wurtzite AlN, Sr substituting for Al, charge +1, spin 1, about Cs symmetry, nucleus: N with 3 Al at 1.90 to 1.94 Å and 1 Sr at 2.30 Å, with the most spin, mean of 2 alike
functional: DD-PBE0 on HSE06 geometries
a_iso(¹⁴N): 12.0 MHz
¹⁴N anisotropic hyperfine constant b (A∥ = a + 2b): 18.1 MHz
¹⁴N nuclear quadrupole coupling constant: 5.06 MHz
∫(ρ↑ − ρ↓) dV over the atom's Voronoi cell: 0.765 electrons

α-GaN, Mn–Sc complex (Mn_Ga–Sc_Ga), charge +1, spin 3/2, about Cs symmetry, nucleus: N with 1 Mn at 1.96 Å and 3 Ga at 1.97 to 1.98 Å, 1.96 Å from the atom with the most spin
functional: HSE06
a_iso(¹⁴N): 7.67 MHz
¹⁴N anisotropic hyperfine constant b (A∥ = a + 2b): 1.67 MHz
¹⁴N nuclear quadrupole coupling constant: -1.42 MHz
asymmetry of the EFG tensor: 0.07
∫(ρ↑ − ρ↓) dV over the atom's Voronoi cell: 0.079 electrons
site-projected net spin of s character (PAW sphere): 0.007 electrons

h-BN (P6_3/mmc, No. 194), C–H complex (C_B–H_i), at the measured lattice, charge +1, spin 1/2, about C3v symmetry, nucleus: N with 3 B at 1.47 Å, 1.79 Å from the atom with the most spin
functional: DD-PBE0 on HSE06 geometries
remark: this charge is never the stable one
a_iso(¹⁴N): 13.1 MHz
¹⁴N anisotropic hyperfine constant b (A∥ = a + 2b): 5.96 MHz
¹⁴N nuclear quadrupole coupling constant: 0.80 MHz
∫(ρ↑ − ρ↓) dV over the atom's Voronoi cell: 0.107 electrons